crystal & symmetry & system & theory & remark & E_vac − E_CBM [eV] & experimental value \\
\hline
monoclinic MoSeTe & Cm & 2D form, 2-layer-thick film & DFT (LDA) & doubtful & 4.39 & - \\
MgSnI6 & - & 2D form & PBE+D3 & - & 5.38 & - \\
orthorhombic MgZnO2(100) slab & Pmn21 & thickness t = 6.5 Å & PW91 & - & 3.32 & - \\
rhombohedral cesium oxide (Cs2O) & R-3m & (11-20) facet, thickness t = 8.5 Å & DFT-HSE06 & - & 1.22 & Cs2O (R-3m): electron affinity = 0.6 eV (n-type) \\
tantalum pentoxide (Ta2O5) & - & (010)-cut slab, film thickness ~13 Å & DFT-r2SCAN & - & 4.53 & - \\
rutile titanium dioxide(100) slab & P42/mnm & thickness t = 4.6 Å & rSCAN & - & 4.74 & TiO2 (rutile, P42/mnm): electron affinity = 3.9 eV (approximate) \\
ZnO & P42/mnm & (100) surface, 11.0 Å film & MS2 & - & 4.70 & ZnO (P63mc): electron affinity = 4.5 eV \\
trigonal PtAsBr & P3m1 & 2D form, 2-layer-thick film & PBE+D3(BJ) & doubtful & 4.93 & - \\
MnBi2Se2Te2 & R-3m & sheet, 2 layers & DFT (LDA) & - & 4.18 & - \\
Cr2O2BrCl & - & 2D form & DFT-r2SCAN & - & 4.71 & - \\
Sn2GePb & P3m1 & (11-20) surface, 4.5 Å film & DFT-PBEsol & - & 4.35 & - \\
orthorhombic Na3AlGeSe(010) slab & Ima2 & thickness t = 13.8 Å & DFT-PBEsol & - & 2.17 & - \\